Simulation summary

PBEsol predicts that TiZr₂HfSe₈ (space group P4̄2m) has an enthalpy of formation of -1.03 eV atom⁻¹.

vdW-DF-cx predicts that NiCuAl4 (space group P4/mmm) (remark: doubtful: the k-mesh, or the interpolation on it, may be too coarse) has a DOS near E_F (about ±0.2 eV) of 0.335 states/eV per atom.

PET-OMat-S (machine-learned potential) predicts that L10 NiCo (space group P4/mmm) has an enthalpy of formation of 0.00 eV atom⁻¹.

HSE06 gives a two-dimensional crystal of PbO an electron affinity (EA) of 1.79 eV.